Simulation summary

| Crystal | Symmetry | System | Method | Median phonon mean free path for heat conduction [nm] | Median velocity of the phonons responsible for heat conduction [km s⁻¹] | Thermal-conductivity-weighted median phonon lifetime [ps] |
|---|---|---|---|---|---|---|
| Mn₂O₃F | Amm2 | absolute temperature 300 K | r²SCAN+U | 42 | 4.5 | 9.0 |
| Mg₄Nb₂O₉ | P3̄c1 | absolute temperature 600 K | r2SCAN | 20 | 4.1 | 4.0 |
| Ca₂ScTaO₆ | P2₁/m | absolute temperature 300 K | r2SCAN | 19 | 3.2 | 5.9 |
| ZnGaAlSe4 | I-4 | at 300 K | r2SCAN | 120 | 2.3 | 46 |
| ordered W₀.₂₅Mo₀.₇₅Te₀.₅Se₀.₅S | P3m1 | absolute temperature 600 K | r²SCAN+rVV10 | 75 | 2.8 | 18 |
| Cs₂Mn₃Te₄ | Ibam | absolute temperature 300 K | r²SCAN+rVV10 | 17 | 1.3 | 12 |
| YIn₂AlS₆ | C2/c | absolute temperature 600 K | r²SCAN+rVV10 | 14 | 1.9 | 6.3 |
| In4Se3S | P63mc | at 600 K | r²SCAN+rVV10 | 35 | 1.6 | 17 |
| LBO (LiB3O5) | Pna21 | at 300 K | r2SCAN | 30 | 3.9 | 6.8 |
| BiAlCrO₆ | P4₂nm | absolute temperature 300 K | r2SCAN | 50 | 3.2 | 14 |
| tetragonal LaFeAsO | - | absolute temperature 300 K | r2SCAN | 46 | 2.4 | 19 |
| Er₂O₂(CN₂) | P3̄m1 | absolute temperature 600 K | r2SCAN | 11 | 2.6 | 4.1 |
| Ba₂CaGa₂As₄ | C2/m | absolute temperature 600 K | r²SCAN+rVV10 | 10 | 2.0 | 4.8 |
| ZnInON | Pmc2₁ | absolute temperature 600 K | r2SCAN | 51 | 2.5 | 19 |
| CeSi₃N₅ | P2₁2₁2₁ | absolute temperature 600 K | r2SCAN | 47 | 3.4 | 12 |
| BaZnOS | Cmcm | at 600 K | r2SCAN | 12 | 2.4 | 4.8 |